Simulation summary

At the HSE06 hybrid DFT level, an Au-for-Ga substitution in GaN (ground-state structure at each charge state q) (remark: not checked against measurements) shows a relaxation volume (charge -1, Fermi level at the valence band top) of 8.5 Å³, a relaxation volume (charge -1, Fermi level at the conduction band bottom) of 2.4 Å³, a slope of the formation energy with tensile biaxial strain in the (001) plane (charge -1, Fermi level at the valence band top) of -183 meV/% and a slope of the formation energy with tensile strain under uniaxial stress along [100] (charge -1, Fermi level at the valence band top) of -62 meV/%.
At the r2SCAN meta-GGA level, interstitial P (P_i) diffusion in Mo in Im-3m (at the highest-energy saddle point for 3D diffusion, P coordinated by 6 Mo) (remark: rough, from a coarse k-mesh) shows a relaxation volume of 18.9 Å³.
According to DD-r²SCAN, Cl on a lattice site in Si (ground-state structure at each charge state q) (remark: the spin is unsure) has a relaxation volume (charge +1, Fermi level at the valence band top) of 11.0 Å³, a relaxation volume (charge +1, Fermi level at the conduction band bottom) of 8.2 Å³, a slope of the formation energy with tensile biaxial strain in the (001) plane (charge +1, Fermi level at the valence band top, minimum over orientations) of -114 meV/%, a slope of the formation energy with tensile biaxial strain in the (001) plane (charge +1, Fermi level at the valence band top, maximum over orientations) of -29 meV/%, a slope of the formation energy with tensile strain under uniaxial stress along [110] (charge +1, Fermi level at the valence band top, minimum over orientations) of -53 meV/% and a slope of the formation energy with tensile strain under uniaxial stress along [110] (charge +1, Fermi level at the valence band top, maximum over orientations) of 12 meV/%.
At the r2SCAN meta-GGA level, the Zr–vacancy pair in Ag (minimum-energy geometry along the jump path) (remark: a rival form or path lies close; the same calculation in PBEsol missed its lab check) shows a relaxation volume of -0.5 Å³.
At the r2SCAN meta-GGA level, off-center F on Nb's site in Al3Nb in I4/mmm (D022 structure) shows a relaxation volume (256-site supercell) of 3.0 Å³, a distance from the defect atom to the nearest Al atom of 1.94 Å and a displacement of the F defect atom from the center of its site of 1.41 Å.
According to DD-r²SCAN, the complex formed by a Sn-for-Hf substitution and a F-for-O substitution in baddeleyite-type HfO2 (ground-state structure at each charge state q) (remark: not checked against measurements) has a relaxation volume (charge -1, Fermi level at the valence band top) of 14.8 Å³, a relaxation volume (charge -1, Fermi level at the conduction band bottom) of 13.6 Å³, a slope of the formation energy with tensile biaxial strain in the (001) plane (charge -1, Fermi level at the valence band top) of -215 meV/% and a slope of the formation energy with tensile strain under uniaxial stress along [100] (charge -1, Fermi level at the valence band top) of -128 meV/%.
According to DD-r²SCAN, a Sb-for-La substitution in A-La2O3 (ground-state structure at each charge state q) (remark: not checked against measurements) has a relaxation volume (charge -2, Fermi level at the valence band top) of 18.0 Å³, a relaxation volume (charge -2, Fermi level at the conduction band bottom) of 17.0 Å³, a slope of the formation energy with tensile biaxial strain in the (001) plane (charge -2, Fermi level at the valence band top) of -257 meV/%, a slope of the formation energy with tensile strain under uniaxial stress along [100] (charge -2, Fermi level at the valence band top, minimum over orientations) of -103 meV/% and a slope of the formation energy with tensile strain under uniaxial stress along [100] (charge -2, Fermi level at the valence band top, maximum over orientations) of -16 meV/%.
At the DD-r²SCAN level, the complex formed by H in an interstitial position and a C-for-Si substitution in beta-Si3N4 (ground-state structure at each charge state q) (remark: not checked against measurements) shows a relaxation volume (charge -3, Fermi level at the valence band top) of 5.4 Å³, a relaxation volume (charge -3, Fermi level at the conduction band bottom) of -1.4 Å³, a slope of the formation energy with tensile biaxial strain in the (001) plane (charge -3, Fermi level at the valence band top) of -135 meV/%, a slope of the formation energy with tensile strain under uniaxial stress along [100] (charge -3, Fermi level at the valence band top, minimum over orientations) of -132 meV/% and a slope of the formation energy with tensile strain under uniaxial stress along [100] (charge -3, Fermi level at the valence band top, maximum over orientations) of 128 meV/%.
At the r2SCAN meta-GGA level, the complex formed by a Si monovacancy and an O-for-C substitution in 4H-SiC (ground-state structure at each charge state q) (remark: not checked against measurements) shows a relaxation volume (charge -1, Fermi level at the valence band top) of -0.1 Å³, a relaxation volume (charge -1, Fermi level at the conduction band bottom) of -0.5 Å³, a slope of the formation energy with tensile biaxial strain in the (001) plane (charge -1, Fermi level at the valence band top) of 29 meV/%, a slope of the formation energy with tensile strain under uniaxial stress along [100] (charge -1, Fermi level at the valence band top, minimum over orientations) of -19 meV/% and a slope of the formation energy with tensile strain under uniaxial stress along [100] (charge -1, Fermi level at the valence band top, maximum over orientations) of 65 meV/%.
According to r2SCAN meta-GGA, Li on In's site in zinc-blende InP in F-43m (in its lowest form at each charge) has a relaxation volume (charge -2, Fermi level at the valence band top) of -8.4 Å³, a relaxation volume (charge -2, Fermi level at the conduction band bottom) of -35.8 Å³, a slope of the formation energy with tensile biaxial strain in the (001) plane (charge -2, Fermi level at the valence band top) of 33 meV/% and a slope of the formation energy with tensile strain under uniaxial stress along [110] (charge -2, Fermi level at the valence band top) of 16 meV/%.
At the DFT (PBEsol) level, the complex formed by a Ni monovacancy and a Mn-for-Ni substitution in orthorhombic NiSi in Pnma (minimum-energy geometry along the jump path) (remark: a rival form or path lies close; not checked against measurements) shows a relaxation volume of -3.2 Å³.
According to r2SCAN meta-GGA, interstitial Si in RhSi in P213 (remark: a host atom left its site as it relaxed) has a relaxation volume (216-site supercell) of 23.4 Å³, a distance from the defect atom to the nearest Rh atom of 2.18 Å and a Bader charge of the Si defect atom of 0.94 e.
According to HSE06 hybrid DFT, Au on Ga's site in beta-Ga2O3 in C2/m (in its lowest form at each charge) (remark: not checked against measurements) has a relaxation volume (charge 0) of 8.5 Å³, a slope of the formation energy with tensile biaxial strain in the (001) plane (charge 0) of -147 meV/% and a slope of the formation energy with tensile strain under uniaxial stress along [100] (charge 0) of 16 meV/%.
At the DD-r²SCAN level, a Ru-for-Ge substitution in rutile GeO2 (ground-state structure at each charge state q) (remark: not checked against measurements) shows a relaxation volume (charge -1, Fermi level at the valence band top) of 6.2 Å³ and a relaxation volume (charge -1, Fermi level at the conduction band bottom) of -2.1 Å³.
According to r2SCAN meta-GGA, the complex formed by H in an interstitial position and a Mg-for-Zr substitution in monoclinic ZrO2 in P21/c (ground-state structure at each charge state q) (remark: not checked against measurements) has a relaxation volume (charge -1, Fermi level at the valence band top) of 1.6 Å³, a relaxation volume (charge -1, Fermi level at the conduction band bottom) of 1.5 Å³, a slope of the formation energy with tensile biaxial strain in the (001) plane (charge -1, Fermi level at the valence band top) of -17 meV/% and a slope of the formation energy with tensile strain under uniaxial stress along [100] (charge -1, Fermi level at the valence band top) of -60 meV/%.
According to r2SCAN meta-GGA, interstitial Al in Ru2Al3 in I4/mmm (remark: a host atom left its site as it relaxed) has a relaxation volume (245-site supercell) of 24.1 Å³ and a distance from the defect atom to the nearest Al atom of 2.26 Å.
According to r2SCAN meta-GGA, interstitial Cu in rutile SnO2 in P42/mnm (in the lowest form on its migration path) (remark: not checked against measurements) has a relaxation volume (charge +2, Fermi level at the valence band top) of 8.6 Å³ and a relaxation volume (charge +2, Fermi level at the conduction band bottom) of 25.8 Å³.
At the r2SCAN meta-GGA level, a F-for-O substitution in MgO (ground-state structure at each charge state q) (remark: not checked against measurements) shows a relaxation volume (charge +1, Fermi level at the valence band top) of 2.1 Å³, a relaxation volume (charge +1, Fermi level at the conduction band bottom) of 11.9 Å³, a slope of the formation energy with tensile biaxial strain in the (001) plane (charge +1, Fermi level at the valence band top) of -30 meV/% and a slope of the formation energy with tensile strain under uniaxial stress along [110] (charge +1, Fermi level at the valence band top) of -14 meV/%.
At the r2SCAN meta-GGA level, C in an interstitial position in Ti2N in P42/mnm (most stable site, C takes a site of N and pushes that atom out, C next to 6 Ti, host N displaced off the lattice sites) (remark: rough, from a coarse k-mesh) shows a relaxation volume of 4.3 Å³.
At the r2SCAN meta-GGA level, Hf on In's site next to Li on Zn's site in InGaZnO4 in P2/m (with its cations ordered, in its lowest form at each charge) (remark: not checked against measurements) shows a relaxation volume (charge 0) of -4.2 Å³, a slope of the formation energy with tensile biaxial strain in the (001) plane (charge 0) of 12 meV/% and a slope of the formation energy with tensile strain under uniaxial stress along [100] (charge 0) of -10 meV/%.
At the r2SCAN meta-GGA level, W on Hf's site next to interstitial O in HfZrO4 in Pc (an ordered alloy, in its lowest form at each charge) (remark: not checked against measurements) shows a relaxation volume (charge +2, Fermi level at the valence band top) of 2.3 Å³, a relaxation volume (charge +2, Fermi level at the conduction band bottom) of 6.5 Å³, a slope of the formation energy with tensile biaxial strain in the (001) plane (charge +2, Fermi level at the valence band top) of 30 meV/% and a slope of the formation energy with tensile strain under uniaxial stress along [100] (charge +2, Fermi level at the valence band top) of -56 meV/%.
According to DD-r²SCAN, an O monovacancy in C-type Sc2O3 (ground-state structure at each charge state q) (remark: not checked against measurements) has a relaxation volume (charge +1, Fermi level at the valence band top) of 0.6 Å³ and a relaxation volume (charge +1, Fermi level at the conduction band bottom) of 1.9 Å³.
At the DFT (PBEsol) level, an Ag-for-Co substitution in ε-CoSi (remark: not checked against measurements) shows a relaxation volume of 8.5 Å³, a slope of the formation energy with tensile biaxial strain in the (001) plane of -156 meV/% and a slope of the formation energy with tensile strain under uniaxial stress along [100] of -56 meV/%.
According to r2SCAN meta-GGA, interstitial I (I_i) diffusion in Al3Sc in Pm-3m (in its equilibrium configuration I kicks out a host Al and occupies its site, at the rate-limiting transition state for 3D diffusion, I coordinated by 6 Al and 2 Sc, host Al displaced off-lattice) (remark: rough, from a coarse k-mesh) has a relaxation volume of 47.2 Å³.